* Si (silicon), point defect Hf_i, charge +1, spin 3/2, about Td symmetry, nucleus: Si with 4 Si at 2.32 to 2.35 Å, 4.84 Å from the atom with the most spin, mean of 4 alike: hybrid DFT (HSE06) (remark: the isotropic part lacks core polarization) A_iso(²⁹Si) -8.55 MHz, silicon-29 dipolar hyperfine coupling constant (A∥ − A_iso)/2 -0.28 MHz